Calculated properties

MoCrC (P3m1) | LDA | DOS within ~0.4 eV of EF: 0.731 states/eV per atom